Simulation summary

CaPdPO6 [P312], biaxial ε_∥ = -1.2%, (0001) plane | r2SCAN+rVV10 (remark: doubtful: the average over energy may be far from the value at the Fermi level itself, and can even change the other way) | density of electronic states g(E) within roughly 0.2 eV on either side of the Fermi level 0.649 states/eV per atom